Simulation summary

At the r²SCAN+D3(BJ)-ATM level, a neutral H interstitial in Ba2Ti5O9 [P4/mmm, tetragonal] (periodic cell with 32 atoms) shows a density of states within about 0.4 eV of the Fermi energy of 0.309 states/eV per atom.
At the MACE-MPA-0 (machine-learned potential) level, Cd6S2Se3Te [P31m, trigonal] shows a C44 of 12.16 GPa, a Voigt-Reuss-Hill Poisson ratio ν_VRH of 0.348, a longitudinal sound speed in the polycrystalline material of 3.430 km/s, a transverse acoustic velocity v_T in polycrystalline form of 1.654 km/s and a Debye temperature from elastic constants of 178.6 K.